Calculated properties

crystal & symmetry & system & method & result \\
\hline
Ge3Si & Pmm2 & - & DFT (r2SCAN) & lattice constant a 3.950 Å; lattice constant b 6.526 Å; lattice constant c 6.841 Å \\
Be2SnSiAs4 & I-4 & - & hybrid DFT (HSE06) & lattice constant a 5.464 Å; lattice constant c 10.96 Å \\
Ga2Al3PAs4 & R3m & Be substituting for Al (site 2 of 3), 1 in 21 & DFT (r2SCAN) & lattice constant a 3.972 Å; lattice constant c 48.66 Å; mean distance from the doped site to its 4 nearest neighbours 2.289 Å; change in volume per atom -0.775 % \\
ZrTiPd & I4mm & substitutional scandium impurity at the titanium site (ScTi), 1 in 9 & DFT (r2SCAN) & lattice constant a 3.222 Å; lattice constant c 10.52 Å; mean distance from the doped site to its 13 nearest neighbours 3.044 Å; change in volume per atom 1.008 % \\